{"compound": "β polymorph of Ga2O3 (C2/m) with 6.3×10²⁰ lead atoms per cm³ in place of 1.67% of its gallium atoms", "system": "periodic neutral impurity centers of C_1h symmetry, 6 O in the first coordination shell, pristine r2SCAN lattice vectors, non-SOC calculation", "method": "LAK on r2SCAN geometries", "remark": "not checked against measurements; another form is close in energy, and other methods may prefer it", "total moment μ_tot per dopant [μB]": 1, "Pb local moment [μB]": 0.36, "magnetic moment on the atoms neighboring Pb [μB]": 0.60}
{"compound": "clean Co(0001)", "system": "reaction Co(C5H5)(CO)* → Co(C5H5)* + CO* (further dissociation; following CoCp(CO)2 → Co(C5H5)(CO)* + CO*; the grafted Co is bonded to four Co of the surface), in-plane supercell area 0.84 nm²", "method": "rev-vdW-DF2//r2SCAN+rVV10", "remark": "not checked against measurements", "energy change of the reaction [eV]": 0.23, "reaction energy into the product at the optimal site identified [eV]": 0.20}